Computed values

| Formula | Symmetry | System | Functional | Remark | Result |
|---|---|---|---|---|---|
| HfTi4Te10 | P-3m1 | As substituting for Te (site 5 of 5), 1 in 30 | optB88-vdW | doubtful: it includes the strain energy of another functional's geometry | substitution energy 0.71 eV |
| (11-20) BaPdZnAl surface | #160 | 10.9 Å film | r2SCAN+SOC | - | work function Φ 2.73 eV |
| H6AsNO4 | #122 | S_{N} center, 1 in 4 | PBEsol | doubtful: the cell's symmetry or starting geometry may have kept it from a lower structure | maximum local spin moment 0.160 μ_B |
| Mg3Au4Sn | #229 | Sb_{Sn} center, 1 in 4 | WC | - | average DOS within approximately ±0.4 eV of the Fermi level 0.291 states/eV per atom |
| Nb4InGaB2 | P-6m2 | neutral Ga-on-In antisite, 32-atom cell | r2SCAN | - | mean outward NN displacement Δr around the defect -0.021 Å; largest displacement of a host atom 0.044 Å |
| Hf2Ti2Al3 | #65 | - | WC | - | average DOS within approximately ±0.4 eV of the Fermi level 0.616 states/eV per atom |
| LaTiAlGe2 | #119 | - | PET-OMat-S (machine-learned potential) | - | formation energy from the elements -0.62 eV atom⁻¹ |
| K3NO3 | #108 | Cl_{O} center (6-fold site), 1 in 12 | r2SCAN+D4 | - | net spin magnetic moment per cell 1 μ_B; maximum local spin moment 0.194 μ_B |
| Cd2HgZn3Se6 | #156 | Sb_{Cd} center (site 2 of 2), 25% Sb | r2SCAN+D3(BJ) | - | calculated energy gap between occupied and unoccupied states 0.000 eV |
| Mo4Se3Te5 | Pm | neutral Se vacancy (site 2 of 3), 24-atom cell | r2SCAN+rVV10 | - | mean outward NN displacement Δr around the defect -0.053 Å; largest displacement of a host atom 0.091 Å |
| RbAlSe2 | #15 | - | HSE06+BSE | - | median photon energy of the optical transitions 6.320 eV |
| NbPd3Zn2 | #123 | - | optPBE-vdW | - | average DOS within approximately ±0.2 eV of the Fermi level 0.396 states/eV per atom |
| (11-20) BaPdAs surface | #187 | 6.5 Å film | rev-vdW-DF2 | - | work function Φ 3.28 eV |
| BaSnBi2 | Cmcm | - | HSE06 | doubtful | average DOS within approximately ±0.2 eV of the Fermi level 0.352 states/eV per atom |
| Y2MnAuC | P4/mmm | N substituting for C, 1 in 6 | r2SCAN | doubtful: the result may have an error that comes from the set-up or the analysis | maximum local spin moment 3.208 μ_B |
| In5P2Sb3 | Cm | neutral Sb-on-In antisite (site 3 of 5), 40-atom cell | HSE06 | - | calculated energy gap between occupied and unoccupied states 0.000 eV |